DFT (PBEsol) gives Li2PdPtH2 [Pmmm] a resistivity at 300 K of a square wire 8 nm wide, with spin-orbit coupling of 6.4 μΩ cm.

DFT (PBEsol) gives tetragonal PdBi$_2$ a resistivity at 300 K of a square wire 8 nm wide, with spin-orbit coupling of 64.5 μΩ cm.

DFT (PBEsol) predicts that YThP$_2$ [P4/mmm] has a resistivity at 300 K of a square wire 8 nm wide, with spin-orbit coupling of 26.9 μΩ cm.

DFT (PBEsol) predicts that B2 IrAl [Pm-3m] has a resistivity at 300 K of a square wire 8 nm wide, with spin-orbit coupling of 40.0 μΩ cm.

DFT (PBEsol) gives TcOsAl2 [P4/nmm] a resistivity at 300 K of a square wire 8 nm wide, with spin-orbit coupling of 37.8 μΩ cm.

DFT (PBEsol) gives Li$_2$PdAu [P4/mmm] a resistivity at 300 K of a square wire 8 nm wide, with spin-orbit coupling of 15.7 μΩ cm.

DFT (PBEsol) predicts that Ta$_2$ReTc [Fm-3m] has a resistivity at 300 K of a square wire 8 nm wide, with spin-orbit coupling of 22.5 μΩ cm.

DFT (PBEsol) predicts that HfOs [Pm-3m] has a resistivity at 300 K of a square wire 8 nm wide, with spin-orbit coupling of 30.8 μΩ cm.